compound	space group	system	method	defect magnetic moment μ in the q = +1 state [Bohr magnetons]	defect magnetic moment μ in the q = 0 state [Bohr magnetons]	defect magnetic moment μ in the q = -1 state [Bohr magnetons]	defect magnetic moment μ in the q = -3 state [Bohr magnetons]
polar orthorhombic HfO2	Pca21	La(Hf)–Ta(Hf) complex	DFT-HSE06	1	0	1	1